Calculated properties

HSE06 ΔSCF on r2SCAN geometries predicts that an O atom (neighbours Ga at 1.81 Å (which has 4 O), Ga at 1.83 Å (4 O); 2.63 Å from the defect) at an O vacancy holding one H (charge +1; as H on metal; the missing O was bonded to 1 In, 2 Ga and 1 Zn; nearest metals Ga at 1.7 Å, In at 2.5 Å, Ga at 2.6 Å, Zn at 2.7 Å and Ga at 3.4 Å) in low-density amorphous InGaZnO4 (5.53 g/cm³) (remark: not checked against measurements; a learned potential made the glass; without the cell's charged background, about 0.2 eV higher per unit of positive charge) has an O 1s BE shift vs. mean O BE of the defect-free film of -0.54 eV.
r2SCAN+rVV10 predicts that w-ZnO:Sr with Sr at 16.7% of cation sites (0 GPa, Zn40Sr8O48 quasirandom supercell, single configuration, one polar domain) has a clamped-ion piezoelectric coefficient e33 of -0.60 C/m², an internal-strain contribution to the piezoelectric constant e33 of 1.96 C/m² and an elastic constant C33 without internal-strain relaxation of 263 GPa.
one-shot HSE06 on r2SCAN+rVV10 orbitals and geometries predicts that an antipolar Pbca ZrO2 (010) slab in vacuum (8 cation layers) (pristine surface, indexed using lattice parameters 10.1, 5.3 and 5.1 Å) (remark: this method missed its lab check; the k-mesh can miss a band edge) has a bulk-referenced ionization potential (average of the two surfaces) of 9.68 eV.
r2SCAN+rVV10 gives the etch step (*Si)2(*SiF)SiF + F2(g) → (*Si)(*SiF)SiF2 + *SiF (F2 breaking the Si-Si back bond; biaxially strained by +2%) on Si(100)-(2×1):F with one F per dimer atom (1.23 nm² slab model) (remark: not checked against measurements) a reaction energy from separated reactants to product of -7.36 eV.